Computed values

Ta3Pd2 in I4/mmm; LDA; density of states within about 0.2 eV of the Fermi level 0.672 states/eV per atom
Ta2RuAl3 in No. 166, lattice parameters set to Hf2RuAl3 values; HSE06; density of states within about 0.2 eV of the Fermi level 0.556 states/eV per atom
TiRhSn in No. 194, lattice parameters set to TiRhGe values; OFR2; density of states within about 0.2 eV of the Fermi level 0.602 states/eV per atom
Mo2WAl in No. 123, lattice parameters set to Ti2WAl values; r2SCAN; density of states within about 0.2 eV of the Fermi level 1.207 states/eV per atom; mean Fermi velocity 2.562 10⁵ m/s
ordered PtSe1.5Te0.5 in No. 156, +2% uniaxial strain parallel to [1-100]; rVV10; density of states within about 0.2 eV of the Fermi level 0.328 states/eV per atom; energy relative to the unstrained cell 2.975 meV/atom; uniaxial stress, positive in tension 2.110 GPa
Sc2Zr3N4 in No. 164; PBEsol (remark: doubtful); density of states within about 0.2 eV of the Fermi level 0.407 states/eV per atom
Sr2PdGa3 in No. 187; r2SCAN; density of states within about 0.2 eV of the Fermi level 0.613 states/eV per atom; Drude plasma energy (mean over directions) 4.597 eV; Drude plasma energy (in the basal plane) 5.301 eV; Drude plasma energy (along c) 2.680 eV; resistivity times mean free path, ρλ (mean over directions) 14.52 10⁻¹⁶ Ω m²; resistivity times mean free path, ρλ (in the basal plane) 11.70 10⁻¹⁶ Ω m²
ordered SnSe0.5Te0.5 in No. 59; LDA; density of states within about 0.2 eV of the Fermi level 0.156 states/eV per atom
TiV2C2 in No. 166; r2SCAN; density of states within about 0.2 eV of the Fermi level 0.334 states/eV per atom
Zr2MoAu in Fm-3m, +2% biaxial strain in the (001) plane; PBEsol; density of states within about 0.2 eV of the Fermi level 0.808 states/eV per atom; mean Fermi velocity 3.946 10⁵ m/s; energy relative to the unstrained cell 8.136 meV/atom; mean in-plane stress, positive in tension 3.551 GPa
CaIrNiP2 in I-4m2; LDA; density of states within about 0.2 eV of the Fermi level 0.598 states/eV per atom
CuAl5 in No. 189; optB88-vdW; density of states within about 0.2 eV of the Fermi level 0.421 states/eV per atom